Simulation summary

When the reaction Rh(acac)3 → C15H20O6Rh* + H* (by C-H scission; Rh(acac)3 = tris(acetylacetonato)rhodium) at a full inhibitor layer of aniline (bound by aniline → C6H6N* + ½ H2; 1.9 per nm²), less one molecule per cell, on bare (0001) face of ruthenium (1.57 nm² cell) is calculated with r²SCAN+rVV10, the r‡(C–H) for the reacting atoms is 1.43 Å, the r‡(H–Ru) for the reacting atoms is 1.72 Å and the r‡(C–Ru) for the reacting atoms is 2.28 Å.
When the reaction Mo(NMe2)4 → C8H23MoN4* + H* (by C-H scission; Mo(NMe2)4 = tetrakis(dimethylamido)molybdenum) at a full inhibitor layer of aniline (bound by aniline → C6H6N* + ½ H2; 2.7 per nm²) on bare (110) face of tungsten (1.48 nm² cell) is calculated with r²SCAN+rVV10 (remark: the inhibitors move aside, over an unknown barrier), the r‡(C–H) for the reacting atoms is 1.73 Å, the r‡(H–W) for the reacting atoms is 2.13 Å and the r‡(C–W) for the reacting atoms is 3.13 Å.
When the reaction HfCp(NMe2)3 → C11H22HfN3* + H* (by C-H scission; HfCp(NMe2)3 = (cyclopentadienyl)tris(dimethylamido)hafnium) at a full inhibitor layer of thiophene (bound by thiophene → C4H3S* + ½ H2; 4.7 per nm²), less one molecule per cell, on bare (111) face of copper (1.48 nm² cell) is calculated with r²SCAN+rVV10, the r‡(C–H) for the reacting atoms is 1.83 Å, the r‡(H–Cu) for the reacting atoms is 1.77 Å and the r‡(C–Cu) for the reacting atoms is 3.03 Å.